Crystal & Symmetry & Functional & Remark & Lowest optical phonon at the zone centre (negative if imaginary) [cm⁻¹] \\
\hline
half-Heusler RhHfAs & - & DFT (PBEsol) & - & 178.2 \\
Al$_2$Mg$_2$Se$_3$Te$_2$ & P-3m1 & MACE-MPA-0+D3(BJ) (machine-learned potential) & - & 30.24 \\
In$_4$ZnCa & Cmcm & MACE-MPA-0 (machine-learned potential) & - & 30.70 \\
Pd$_8$PtAs$_2$ & C2/m & MACE-MPA-0 (machine-learned potential) & - & 52.54 \\
Pt$_4$Ta & I4/m & PET-MAD-S 1.6 (machine-learned potential) & - & 94.25 \\
Ag$_5$IrSc$_6$ & Cmmm & PET-OMAD-S (machine-learned potential) & - & 48.00 \\
SnB2O3F2 & P31m & rVV10 & - & 114.5 \\
AuCu5Sn6 & P-31m & DFT (PBEsol) & - & 56.83 \\
VCoPtPd & I-4m2 & DFT (PBEsol) & doubtful & 129.5 \\
AlIn$_4$P$_4$As & I-4m2 & PET-OMat-S (machine-learned potential) & - & 49.21 \\
Zn$_6$Ti$_2$Sc & P6/mmm & PET-MAD-S 1.6 (machine-learned potential) & - & 88.81 \\
Ta4Pd & Fmmm & PET-OMat-S (machine-learned potential) & - & 42.98 \\